crystal, space group, method, remark, ρph along the a axis at 373 K [uOhm cm], phonon-limited electrical resistivity along c at 373 K [uOhm cm], "phonon-limited electrical resistivity at 373 K, averaged over directions [uOhm cm]"
SrPd5, P6/mmm, r2SCAN + Boltzmann transport, this method missed its lab check, 28.1, 21.8, 25.7
hexagonal SrNi₃Ge₂, No. 194, r2SCAN + SOC + Boltzmann transport, the same calculation in r2SCAN missed its lab check, 11.1, 289, 16.3